Calculated properties

Q: What does r2SCAN give for Ni4ScSi (space group Cmmm, #65)?
A: The ħω_p is 4.55 eV, the rms Fermi velocity ⟨v_F²⟩^(1/2) is 4.07 ×10⁵ m/s, the ρ_0 × λ is 10.3 ×10⁻¹⁶ Ω m², the smallest principal plasma frequency is 4.10 eV, the maximum plasma frequency is 5.03 eV and the resistivity × MFP along the best axis is 9.10 ×10⁻¹⁶ Ω m².

Task: estimate the r2SCAN result for La4Pd12Si (space group Im-3m, #229).
Answer: ħω_p 3.41 eV, rms Fermi velocity ⟨v_F²⟩^(1/2) 5.70 ×10⁵ m/s and ρ_0 × λ 26.4 ×10⁻¹⁶ Ω m²